- monoclinic HfO2 in P21/c, Lu on Hf's site next to Ta on Hf's site, in its lowest form at each charge: HSEsol (remark: not checked against measurements) relaxation volume of the defect with charge 0 1.1 Å^3, slope of the defect formation energy versus biaxial strain in the (001) plane (tensile positive) for charge state 0 -20 meV/%, ∂E_form/∂ε for [100] uniaxial loading with free lateral relaxation, tensile strain positive, charge 0 -8 meV/%